KGeBi [R3m, rhombohedral]
functional: PET-OMat-S (machine-learned potential)
formation energy: -0.2 eV per atom

Ni3Ti5 [P4/mmm, tetragonal]
functional: HSE06
formation energy: -0.3 eV per atom

ordered MoGe0.5Si1.5 [Amm2, orthorhombic]
functional: HSE06
remark: doubtful: it includes the strain energy of another functional's geometry
formation energy: -0.4 eV per atom

HgCu2GeSe3Te [Cm, monoclinic]
functional: LDA
formation energy: -0.1 eV per atom

Ca2SrO3 [Immm, orthorhombic]
functional: SevenNet-0 (machine-learned potential)
formation energy: -2.7 eV per atom

Sn3InMo2 [Fmm2, orthorhombic]
functional: BEEF-vdW
formation energy: 0.1 eV per atom

ZnK2SiS4 [I-4, tetragonal]
functional: LDA
remark: doubtful: it includes the strain energy of another functional's geometry
formation energy: -1.1 eV per atom

AlCdCuS3 [Cm, monoclinic]
functional: SOGGA
formation energy: -0.7 eV per atom

Mg2LiNS [P4/mmm, tetragonal]
functional: WC
formation energy: -1.0 eV per atom

Pt2CuB [Imma]
functional: PET-MAD-S 1.6 (machine-learned potential)
formation energy: -0.1 eV per atom

RhInTe2 [R-3m, rhombohedral]
functional: optB88-vdW
formation energy: -0.2 eV per atom

IrCu2Ti [Pmm2, orthorhombic]
functional: TM
remark: doubtful: it includes the strain energy of another functional's geometry
formation energy: -0.3 eV per atom

YGaAlAs3 [C2221]
functional: HSE06
formation energy: -0.7 eV per atom

CuAuY2 [Amm2, orthorhombic]
functional: PBEsol
formation energy: -0.6 eV per atom

ordered InAs0.25Sb0.75 [R3m, rhombohedral]
functional: HSE06
formation energy: -0.2 eV per atom

HfLu2N3 [P-3m1, trigonal]
functional: PET-OMat-S (machine-learned potential)
formation energy: -1.9 eV per atom

SnHgPb3S5 [R3m, rhombohedral]
functional: LDA
remark: doubtful: it includes the strain energy of another functional's geometry
formation energy: -0.5 eV per atom

BiCs2F6 [P-3m1, trigonal]
functional: AM05
formation energy: -2.5 eV per atom

InAg2LaO4 [P-3m1, trigonal]
functional: HSE06
formation energy: -1.6 eV per atom

scandium monosilicide [Pnma, orthorhombic]
functional: r2SCAN
formation energy: -0.9 eV per atom

TiMo2HfN2 [Pm, monoclinic]
functional: HSE06
formation energy: -0.9 eV per atom

YRa2AsO6 [Fm-3m, cubic]
functional: BEEF-vdW
formation energy: -2.6 eV per atom

Al5PAs2Sb2 [Imm2, orthorhombic]
functional: PET-OMat-S (machine-learned potential)
formation energy: -0.3 eV per atom

AlGa2NAs2 [P3m1, trigonal]
functional: PBEsol
formation energy: -0.1 eV per atom

In5P4Sb [I-4m2]
functional: PBEsol+D3(BJ)
formation energy: -0.1 eV per atom

AuRb2Cl [Cmcm, orthorhombic]
functional: HSE06
formation energy: -1.1 eV per atom

ordered Hg0.25Zn0.75S [Cm, monoclinic]
functional: r2SCAN
formation energy: -0.8 eV per atom

LaMnSi3 [I4mm]
functional: HSE06
formation energy: -0.1 eV per atom

Ga3PtSr [I4mm, tetragonal]
functional: r2SCAN
formation energy: -0.7 eV per atom

Rb2PtS2 [Immm]
functional: HSE06
formation energy: -1.1 eV per atom

Pd2ZrY [Amm2, orthorhombic]
functional: AM05
remark: doubtful: it includes the strain energy of another functional's geometry
formation energy: -0.7 eV per atom

Al2CTe [P-4m2]
functional: mBEEF
formation energy: -0.2 eV per atom